Simulation summary

| compound | space group | functional | remark | result |
|---|---|---|---|---|
| SrO3 | P-42_1m | DFT (PBEsol) | without LO-TO splitting | highest zone-center phonon 889 cm⁻¹ |
| Ba2ZnAl | Imm2 | DFT (PBEsol) | - | bulk modulus 28 GPa |